compound & space group & method & mean distance from Ta to its 8 nearest neighbours [Å] \\
\hline
Ta5Ru & C2/m & DFT (r2SCAN) & 2.824 \\